First-principles data

ordered Si0.5Ge0.5 in Pmma by B3PW91 → computed direct band gap 1.581 eV
metallic rhodium in Fm-3m by rSCAN → computed band-gap energy 0.00 eV; vs measured: band gap = 0 eV (a metal, no gap)
α-magnesium metal by PBE (remark: without LO-TO splitting) → maximum zone-center phonon frequency (no LO-TO splitting) 250 cm^-1; vs measured: highest zone-centre phonon = 7.23 THz, or 241 cm⁻¹ (hcp, 290 K, Γ3+ mode, from force-constant fit to measured phonon data)
Cu3 Ni1 in Cmmm, at 4.5 GPa by AM05 → computed band-gap energy 0.00 eV; vs measured: Cu0.75Ni0.25 (alloy, Fm-3m) at ambient pressure: band gap = 0 eV (metallic, no gap)
Bi2 Lu1 O6 Sc1 in P3m1 by HSEsol → computed band-gap energy 2.63 eV
ordered Ge1.5Si1.5N4 in P-6 by LDA → formation energy from the elements -0.92 eV atom⁻¹
Hf1 Se6 Zr2, two-dimensional (2D) nanosheet by PBEsol → mean in-plane stiffness (2D Young's modulus) 65.70 N/m
akimotoite (magnesium metasilicate), uniaxial [0001] strain of +2%, laterally clamped by PBEsol → strain energy E_s 3.692 meV per atom, uniaxial stress (+ tensile, − compressive) 6.603 GPa
cubic aluminium antimonide by GW (G₀W₀@PBEsol) → computed band-gap energy 1.67 eV; vs measured: band gap = 1.65 eV (indirect)
O6 Pb2 Sn1 Zr1 in P4mm by PBEsol → density 8.493 g/cm³, average distance from each atom to its closest neighbor 2.141 Å, a 4.121 Å, length of lattice vector c 8.294 Å, average nearest-neighbor distance at the 6-coordinate Zr site 2.084 Å
ordered HgS0.25Se0.75 in Cm by PET-MAD-S 1.6 (machine-learned potential) → formation energy from the elements -0.24 eV atom⁻¹
Al3 Cu3 Ni2 in P-6m2 by MACE-MPA-0 (machine-learned potential) → lowest ω_opt(Γ) (< 0 if imaginary) 29.78 cm^-1